Computed values

ordered Mg$_{0.4}$Cd$_{0.2}$Zn$_{0.4}$S(100) surface in I-4m2 (t$_{film}$ = 5.9 Å) was studied in HSEsol, where its ionization energy equals 6.6 eV.